DFT results

V4Ni2P3 (vanadium nickel phosphide), (010)-oriented slab, ~10 Å thick ({10-10} of the parent hexagonal lattice), outermost V replaced by Ta by GGA-PBEsol -> average nearest-neighbour interatomic distance 2.302 Å, separation of the outermost nuclei along the surface normal 9.359 Å, minimum distance d_min from a substitution site to any atom in the rest of the slab 2.521 Å
intermetallic Mo2RhNi(110) in No. 47, slab thickness = 4.4 Å by r²SCAN -> average nearest-neighbour interatomic distance 2.510 Å, z_max − z_min of the slab's atomic positions 2.712 Å, min. internuclear distance 2.488 Å
InGaN2 in Pmc21, (100) surface, 8.3 Å film by HSE -> average nearest-neighbour interatomic distance 1.962 Å, z_max − z_min of the slab's atomic positions 6.741 Å, min. internuclear distance 1.836 Å
intermetallic HfZr2(11-20) in No. 191, slab thickness = 9.9 Å by r²SCAN -> average nearest-neighbour interatomic distance 2.952 Å, z_max − z_min of the slab's atomic positions 7.484 Å, min. internuclear distance 2.868 Å
HfFeGe (hafnium iron germanide) in No. 139, (001) surface plane, slab thickness = 13.1 Å by r²SCAN -> average nearest-neighbour interatomic distance 2.606 Å, z_max − z_min of the slab's atomic positions 10.99 Å, min. internuclear distance 2.547 Å
intermetallic Ta5Mo4(100) in No. 139, slab thickness = 9.6 Å by r²SCAN -> average nearest-neighbour interatomic distance 2.690 Å, z_max − z_min of the slab's atomic positions 8.174 Å, min. internuclear distance 2.574 Å
intermetallic Ir3Co4Pt(110) in No. 99, slab thickness = 9.3 Å by r²SCAN -> average nearest-neighbour interatomic distance 2.499 Å, z_max − z_min of the slab's atomic positions 7.960 Å, min. internuclear distance 2.370 Å
B2 LuCd(110), slab thickness = 15.3 Å by r²SCAN -> average nearest-neighbour interatomic distance 3.146 Å, z_max − z_min of the slab's atomic positions 12.90 Å, min. internuclear distance 3.138 Å
KNa2VSe4 in I-42m, (100) surface, 11.2 Å film by HSE -> average nearest-neighbour interatomic distance 2.549 Å, z_max − z_min of the slab's atomic positions 10.32 Å, min. internuclear distance 2.232 Å
GeO2 in C2/m, (001) surface, 19.6 Å film by HSE -> average nearest-neighbour interatomic distance 1.864 Å, z_max − z_min of the slab's atomic positions 19.86 Å, min. internuclear distance 1.797 Å
CrGeO4(110) in No. 109, slab thickness = 8.8 Å by r²SCAN -> average nearest-neighbour interatomic distance 1.826 Å, z_max − z_min of the slab's atomic positions 8.501 Å, min. internuclear distance 1.746 Å
intermetallic Ca5Ga(110) in No. 123, slab thickness = 10.6 Å by r²SCAN -> average nearest-neighbour interatomic distance 3.454 Å, z_max − z_min of the slab's atomic positions 8.326 Å, min. internuclear distance 3.094 Å
ZrPdSi (zirconium palladium silicide) in No. 189, (10-10) surface plane, slab thickness = 17.1 Å by r²SCAN -> average nearest-neighbour interatomic distance 2.580 Å, z_max − z_min of the slab's atomic positions 16.12 Å, min. internuclear distance 2.472 Å
intermetallic LaIrAl3(100) in No. 107, slab thickness = 4.3 Å by r²SCAN -> average nearest-neighbour interatomic distance 2.534 Å, z_max − z_min of the slab's atomic positions 3.466 Å, min. internuclear distance 2.437 Å
BiInSb2Se6 in No. 8, free-standing 2D crystal, 2-layer-thick film by HSE06+D3 -> average nearest-neighbour interatomic distance 2.747 Å, separation of the outermost nuclei along the surface normal 16.47 Å, mean interlayer spacing ⟨d⟩ 9.707 Å
Sr2Ag2PBi in P3m1, (11-20) surface, 9.3 Å film by GGA-PBEsol -> average nearest-neighbour interatomic distance 2.749 Å, z_max − z_min of the slab's atomic positions 8.284 Å, min. internuclear distance 2.411 Å
intermetallic Ti4MnRh3(110) in No. 123, slab thickness = 10.5 Å by r²SCAN -> average nearest-neighbour interatomic distance 2.533 Å, z_max − z_min of the slab's atomic positions 8.904 Å, min. internuclear distance 2.367 Å
SrCa2Te3 (strontium calcium telluride) in No. 164, (11-20) surface plane, slab thickness = 13.6 Å by HSE -> average nearest-neighbour interatomic distance 3.140 Å, z_max − z_min of the slab's atomic positions 11.70 Å, min. internuclear distance 3.043 Å
GeSi3C(11-20) in No. 166, slab thickness = 7.2 Å by r²SCAN -> average nearest-neighbour interatomic distance 2.085 Å, z_max − z_min of the slab's atomic positions 6.430 Å, min. internuclear distance 1.334 Å
intermetallic Ni4ZnAl3(110) in No. 123, slab thickness = 8.1 Å by r²SCAN -> average nearest-neighbour interatomic distance 2.415 Å, z_max − z_min of the slab's atomic positions 6.238 Å, min. internuclear distance 2.347 Å
ordered Hg0.5Zn0.5Se(110) in No. 122, slab thickness = 6.3 Å by HSE -> average nearest-neighbour interatomic distance 2.461 Å, z_max − z_min of the slab's atomic positions 4.712 Å, min. internuclear distance 2.402 Å
intermetallic Au2AgZn4(10-11) in No. 166, slab thickness = 11.1 Å by r²SCAN -> average nearest-neighbour interatomic distance 2.574 Å, z_max − z_min of the slab's atomic positions 9.975 Å, min. internuclear distance 2.551 Å
HfRhNiSn in F-43m, (110) surface, 6.7 Å film by r²SCAN -> average nearest-neighbour interatomic distance 2.660 Å, z_max − z_min of the slab's atomic positions 4.756 Å, min. internuclear distance 2.609 Å
intermetallic Hf5MoRu4(110) in No. 123, slab thickness = 6.8 Å by r²SCAN -> average nearest-neighbour interatomic distance 2.738 Å, z_max − z_min of the slab's atomic positions 4.782 Å, min. internuclear distance 2.666 Å
ScCuB in Cmcm, (100) surface, 5.1 Å film by r²SCAN -> average nearest-neighbour interatomic distance 2.217 Å, z_max − z_min of the slab's atomic positions 3.424 Å, min. internuclear distance 1.669 Å
Ti7Co6 in R-3m, (10-11) surface, 12.5 Å film by r²SCAN -> average nearest-neighbour interatomic distance 2.423 Å, z_max − z_min of the slab's atomic positions 11.79 Å, min. internuclear distance 2.352 Å
Mg2Pt4Pd2B in I4/mmm, (101) surface, 4.6 Å film by r²SCAN -> average nearest-neighbour interatomic distance 2.240 Å, z_max − z_min of the slab's atomic positions 2.598 Å, min. internuclear distance 2.086 Å
intermetallic VW(111) in No. 227, slab thickness = 14.1 Å by r²SCAN -> average nearest-neighbour interatomic distance 2.548 Å, z_max − z_min of the slab's atomic positions 12.77 Å, min. internuclear distance 2.383 Å
Sr2P (strontium phosphide) in No. 166, (11-20) surface plane, slab thickness = 8.8 Å by r²SCAN -> average nearest-neighbour interatomic distance 2.893 Å, z_max − z_min of the slab's atomic positions 6.466 Å, min. internuclear distance 2.835 Å
ordered Hf0.8Ti0.2N(110) in No. 87, slab thickness = 14.9 Å by r²SCAN -> average nearest-neighbour interatomic distance 2.168 Å, z_max − z_min of the slab's atomic positions 13.93 Å, min. internuclear distance 2.080 Å
Nb2RuSi2 (niobium ruthenium silicide) in No. 127, (100) surface plane, slab thickness = 6.1 Å by r²SCAN -> average nearest-neighbour interatomic distance 2.483 Å, z_max − z_min of the slab's atomic positions 5.127 Å, min. internuclear distance 2.327 Å
intermetallic Ni3Al(001) in No. 59, slab thickness = 8.6 Å by r²SCAN -> average nearest-neighbour interatomic distance 2.407 Å, z_max − z_min of the slab's atomic positions 6.894 Å, min. internuclear distance 2.363 Å